DFT results

beta-trisilicon tetranitride, pair made of a C-on-Si substitution and a Ge-on-Si substitution (C<sub>Si</sub>–Ge<sub>Si</sub>), charge state -1, C1 symmetry / HSE06 at r2SCAN's lattice (remark: the defect has a further local mode, which wasn't calculated) / average distance between the defect C atom and 3 neighboring N atoms: 1.440 Å